Calculated properties

InGaZnO4 (amorphous), O atom (bonded to 2 Ga and 1 Zn; 3.29 Å from the defect) at an O vacancy holding one H (charge -1; as H on metal; the missing O was bonded to 1 Ga and 2 Zn; nearest metals Zn at 1.9 Å, Ga at 2.0 Å, Zn at 2.1 Å, Ga at 2.6 Å and Zn at 2.9 Å) | r²SCAN (remark: not checked against measurements; a learned potential made the glass; metals trap two of the electrons, and in HSE06 such forms are almost never as stable as charge +1; includes a lasting rearrangement of the glass; without the cell's charged background, about 0.2 eV higher per unit of positive charge; with the core hole its sign may differ) | O 1s BE shift (initial state only) vs. mean O BE of the defect-free film -0.04 eV | initial-state chemical shift of the O 1s XPS binding energy from the same atom's defect-free value -0.14 eV